[SevenNet-0 (machine-learned potential)] Ga₈TeSe₃S₄, freestanding sheet (remark: doubtful: the cell and its end members may not have kept one structure): E_mix (reference: Ga₂SeS and Ga₂TeS sheets of the same type) = -6.746 meV atom⁻¹